Calculated properties

Calculations on substitutional Ag on the Si site in 3C-SiC in F-43m (3C polytype, charge -1, spin 1, about C3v symmetry, nucleus: C with 4 Si at 1.87 to 1.90 Å, 2.92 Å from the atom with the most spin, mean of 6 alike) with r2SCAN on HSE06 geometries (remark: in a test radical the isotropic part was over 25% off the all-electron value) yield an isotropic ¹³C hyperfine coupling a of 9.54 MHz and an axial ¹³C hyperfine coupling b (A∥ = a + 2b) of 2.01 MHz.